Calculated properties

r2SCAN meta-GGA run on SrZnGaAl2 (I4mm) finished: aluminum electric field gradient (Vzz) = -1.77 ×10²¹ V/m², Al quadrupolar asymmetry parameter ηQ = 0.13, magnitude of e²qQ/h at the Al site = 6.29 MHz, position of the highest-frequency peak in the aluminum NQR spectrum = 1.88 MHz
r2SCAN meta-GGA run on BaZn2Hf2O7 (I4/mmm) finished: barium electric field gradient (Vzz) = -4.44 ×10²¹ V/m², Ba quadrupolar asymmetry parameter ηQ = 0.00, magnitude of e²qQ/h at the Ba site = 25.3 MHz, position of the highest-frequency peak in the barium NQR spectrum = 12.7 MHz, zinc electric field gradient (Vzz) = 3.74 ×10²¹ V/m², Zn quadrupolar asymmetry parameter ηQ = 0.00
r2SCAN meta-GGA run on Ba2AgAu3Ga4 (P-4m2) finished: barium electric field gradient (Vzz) = 2.06 ×10²¹ V/m², Ba quadrupolar asymmetry parameter ηQ = 0.52, magnitude of e²qQ/h at the Ba site = 11.8 MHz, position of the highest-frequency peak in the barium NQR spectrum = 6.14 MHz, silver electric field gradient (Vzz) = 7.05 ×10²¹ V/m², Ag quadrupolar asymmetry parameter ηQ = 0.00
r2SCAN meta-GGA run on Y2Ti4In3C3 (C2/c) finished: yttrium electric field gradient (Vzz) = 4.18 ×10²¹ V/m², Y quadrupolar asymmetry parameter ηQ = 0.31
r2SCAN meta-GGA run on Ca5Bi6O8Br12 (Immm) finished: oxygen electric field gradient (Vzz) = -4.93 ×10²¹ V/m², O quadrupolar asymmetry parameter ηQ = 0.55, magnitude of e²qQ/h at the O site = 3.05 MHz, position of the highest-frequency peak in the oxygen NQR spectrum = 0.869 MHz
r2SCAN meta-GGA run on Rb2CuF5 (P4/mmm) finished: rubidium electric field gradient (Vzz) = 4.11 ×10²¹ V/m², Rb quadrupolar asymmetry parameter ηQ = 0.20, magnitude of e²qQ/h at the Rb site = 13.3 MHz, position of the highest-frequency peak in the rubidium NQR spectrum = 6.68 MHz, copper electric field gradient (Vzz) = 8.56 ×10²¹ V/m², Cu quadrupolar asymmetry parameter ηQ = 0.00
r2SCAN meta-GGA run on Ni2IrGa3 (P4/mmm) finished: nickel electric field gradient (Vzz) = -1.44 ×10²¹ V/m², Ni quadrupolar asymmetry parameter ηQ = 0.00, magnitude of e²qQ/h at the Ni site = 5.62 MHz, position of the highest-frequency peak in the nickel NQR spectrum = 2.81 MHz
r2SCAN meta-GGA run on Ba2AgZn6Al (C2/m) finished: aluminum electric field gradient (Vzz) = 1.13 ×10²¹ V/m², Al quadrupolar asymmetry parameter ηQ = 0.40, magnitude of e²qQ/h at the Al site = 4.00 MHz, position of the highest-frequency peak in the aluminum NQR spectrum = 1.16 MHz